Task: estimate the r2SCAN meta-GGA result for Cs2CaThO4 [P2/m].
Answer: D_calc 6.27 g/cm3, formation energy with respect to competing phases 29 meV atom⁻¹ and cohesive energy per atom 5.39 eV per atom

Task: estimate the HSE06 hybrid DFT result for Rb2LiInBr6 [Fm-3m].
Answer: theoretical minimum vertical gap between the valence and conduction bands 2.86 eV

Task: estimate the r2SCAN+rVV10 result for TlPb2ScS4 [R-3m].
Answer: enthalpy of formation -1.08 eV per atom

Q: What does r2SCAN meta-GGA give for WMoO6 [R3]?
A: The volume per atom is 13.5 Å³/atom.

Task: estimate the r2SCAN meta-GGA result for Ru3AlSn2 [P-3m1].
Answer: magnetic moment 0.00 μB per atom

Task: estimate the r2SCAN+D4 result for CdWCl6 [P-6m2].
Answer: magnetic moment 0.00 μB per atom

Q: What does r2SCAN+rVV10 give for the (0001) surface of NaSbBr6 [R-3]?
A: The E_vac − E_VBM (semilocal DFT) is 7.47 eV and the semi-local DFT electron affinity (EA) is 6.22 eV.

Q: What does r2SCAN meta-GGA give for NaCoGeO4 [P2/m]?
A: The volume per atom is 10.9 Å³/atom.